Compound  System  Theory  Shortest distance from the molecule's Ru to the surface's Pt [Å]  Shortest distance from the molecule's C to the surface's Pt [Å]  Ru height of the precursor above the pristine layer's top heavy atom [Å]  net Bader charge of the adsorbed molecule [e]
bare platinum(111)  tricarbonyl(trimethylenemethane)ruthenium adsorbed on a full inhibitor layer of trimethoxy(propyl)silane (bound by Si(nPr)(OMe)3 → SiC6H15O3* + ½ H2; 1.8 per nm²), less one molecule per cell,, A = 1.67 nm² per cell  r²SCAN+rVV10  2.56  2.01  -3.4  -0.08